First-principles data

compound, symmetry, method, remark, "energy of mixing ΔE_mix (reference states: Sr₃NSb and Mg₃NSb, both in space group Pm3̄m) [meV atom⁻¹]"
SrMg2NSb, P4/mmm, PET-OMAD-S (machine-learned potential), doubtful: the cell and its end members may not have kept one structure, 90.83